## sp²-bonded a-BN, reaction B-N + H2 → B-H + H-N of one molecule with one B-N bond, attack at B 3-fold coordinated by N, leaving N 3-fold coordinated by B at 105° and 135° to the reacting bond, one 1.51 Å bond chosen for low TS and product energies
transition-state theory on r²SCAN+rVV10 results
remark: not checked against measurements; the glass is a bond-switching model; may be several orders of magnitude too high; the highest of 3 saddles; no tunnelling or back reaction
log10 of the rate constant in s⁻¹ (once the molecule is beside the bond, 25 °C): -4.1
log10 of the rate per bond in s⁻¹ (in equilibrium with the gas at 1 bar, 25 °C): -12.6

## reaction Ru(EtCp)(dmpd)(g) + 14 (CH3)2NNH2(g) → Ru(s) + 14 CH3NCH2(g) + 14 HCN(g) + 24 H2(g), dmpd: 2,4-dimethylpentadienyl
ωB97M(2) with measured sublimation enthalpies results
remark: the same calculation in ωB97M-V missed its lab check
reaction enthalpy at 298 K: 19.40 eV

## reaction Ir(CH2CHCH2)(CO)3(g) → Ir(s) + 1/2 CH3CHCH2(g) + 1/2 CH2CCH2(g) + 3 CO(g)
RPBE//rev-vdW-DF2 results
remark: this method missed its lab check, putting depositions too far uphill
electronic reaction energy: 2.17 eV
reaction free energy with each gas at 1 bar (200 °C): -0.10 eV
reaction free energy with each gas at 1 bar (300 °C): -0.54 eV
reaction free energy with each gas at 1 bar (400 °C): -0.96 eV

## added carbon atom in amorphous Ta36Si14N50, in one cell, at the most stable site, with nearby atoms Si 1.91, Ta 2.09, Ta 2.25, Ta 2.29, Ta 2.30 Å away, without zero-point energy
RPBE on rescaled r²SCAN geometries results
remark: not checked against measurements; the glass itself settled at a site, which makes this unsure; a learned potential made the glass
solution energy at the most stable site (per atom, from diamond): 0.12 eV

## neutral H atom interacting with a neutral Pd atom in vacuum, collision treated classically, repulsive wall only, lowest state found, as a function of relative translational energy
scalar-relativistic r²SCAN results
remark: not checked against measurements
momentum-transfer cross section (at 100 eV): 1.02 Å²
momentum-transfer cross section (at 300 eV): 0.509 Å²
momentum-transfer cross section (at 1000 eV): 0.184 Å²
momentum-transfer cross section (at 3000 eV): 0.0588 Å²

## amorphous InGaZnO4 of low density (5.24 g/cm³), O atom (bonded to 1 In, 1 Ga and 1 Zn at 1.84 to 2.12 Å), defect-free, quenched sample 1
HSE06 on r²SCAN geometries results
remark: such values missed their lab check; a learned potential made the glass; the sign means little, as η is near 1
quadrupole coupling C_Q of ¹⁷O: 4.33 MHz

## diamond cubic Si (Fd-3m), Pt on Si's site, net spin 0 μB at charge 0 and 1 μB at charge -1
HISS results
remark: the spin is unsure
mass-weighted displacement ΔQ between the charge states (0/-1): 2.18 amu^½ Å
largest displacement of an atom between the charge states (0/-1): 0.13 Å

## gas-phase silylation Ru(Me-amd)2(CO)2 + SiH4 → Ru(Me-amd)(SiH3)(CO)2 + HMe-amd, HMe-amd: N,N'-dimethylacetamidine, Me-amd: N,N'-dimethylacetamidinate
ωB97X-D3(BJ) (ωB97X-V for some structures) results
reaction entropy at 298 K and 1 bar: 51.3 J/(mol K)
zero-point contribution to the reaction enthalpy: 10.9 kJ/mol

## AlN (aluminum nitride), O interstitial, in the lowest-energy configuration along its migration path
r2SCAN results
remark: not checked against measurements
lowest principal value of the elastic dipole (positive if it expands the crystal) (charge -2, Fermi level at the valence band top): 3.8 eV
middle principal value of the elastic dipole (positive if it expands the crystal) (charge -2, Fermi level at the valence band top): 20.8 eV
highest principal value of the elastic dipole (positive if it expands the crystal) (charge -2, Fermi level at the valence band top): 20.8 eV

## restructured model of amorphous Si3N4 containing NH2 and NH, recoil ejection of Si(NH2) from the surface, individual trajectory after a 15.18 eV surface-normal kick toward the vacuum on Si(NH2) as a whole, linked to the slab by 3 Si–N bonds, its Si located 2.25 Å below the uppermost atom, 1.16 nm² cell at 0 K
r²SCAN molecular dynamics results
remark: a learned potential made the glass
greatest force pulling the Si(NH2) back: 9.87 eV/Å
rise of the Si(NH2) at the greatest force: 0.980 Å
angle of its flight from the normal (as the Si(NH)(NH2) comes clear): 59 degrees
kinetic energy of its lateral motion (as the Si(NH)(NH2) comes clear): 1.01 eV
kinetic energy of its rotation and vibration (as the Si(NH)(NH2) comes clear): 0.67 eV
kinetic energy of the slab (as the Si(NH)(NH2) comes clear): 1.93 eV

## neutral Cu atom interacting with a neutral Sn atom in vacuum, collision treated classically, repulsive wall only, lowest state found, as a function of relative translational energy
scalar-relativistic PBE0 results
remark: not checked against measurements
momentum-transfer cross section (at 100 eV): 4.35 Å²
momentum-transfer cross section (at 300 eV): 2.81 Å²
momentum-transfer cross section (at 1000 eV): 1.52 Å²
momentum-transfer cross section (at 3000 eV): 0.810 Å²

## gas-phase dissociation AlMe2(CH2Ph) → AlMe(CH2Ph) + CH3
B2GP-PLYP-D3(BJ)//ωB97X-D3(BJ) results
remark: not checked against measurements
bond dissociation energy at 0 K: 3.46 eV

## gas-phase dissociation Si(NMe2)3(OMe) → Si(NMe2)3 + OCH3
r²SCAN-D4//ωB97X-D3(BJ) results
remark: not checked against measurements
bond dissociation energy at 0 K: 4.80 eV

## C (Fd-3m), interstitial F
HSE06 results
distance from the F atom to its nearest neighbour, C (charge +1): 1.32 Å
distance from the F atom to its nearest neighbour, C (charge 0): 1.26 Å
distance from the F atom to its nearest neighbour, C (charge -1): 1.25 Å

## polar orthorhombic Hf0.5Zr0.5O2 with Si substituting for 6.25% of the cations, 0% biaxially strained (111) film, disorder represented by a single Hf15Zr15Si2O64 SQS, concerted polarization flip along the tetragonal pathway
r²SCAN+rVV10 results
remark: the tetragonal structure is distorted
volume per cation site (at the transition state): 33.54 Å³
calculated band gap (at the transition state): 4.57 eV

## amorphous Al2O3 with 7.2 OH per 100 Å² of surface, reaction O-[C2H6ClSi]* + MoCl5 → O-MoCl4* + [C2H6ClSi]Cl at a full inhibitor layer of dichlorodimethylsilane (bound by SiMe2Cl2 + H* → SiC2H6Cl* + HCl; 3.6 per nm²), less one molecule per cell,, supercell area 1.11 nm², p_gas = 10 Pa
transition-state theory on HSE06-D3(BJ)//r²SCAN+rVV10 results
remark: not checked against measurements; an unconfirmed saddle; one patch of a glass that a learned potential made; the separated products may be too high; the slab has a lower form; with estimated vibrations
log10 of the net rate per site in s⁻¹, ignoring competing reactions (250 °C): -8.0
log10 of the net rate per site in s⁻¹, ignoring competing reactions (400 °C): -6.7
log10 of the net rate per site in s⁻¹, ignoring competing reactions (550 °C): -5.9